Task: estimate the GGA-PBE result for MoO9W2 in #65.
Answer: theoretical energy gap 0.27 eV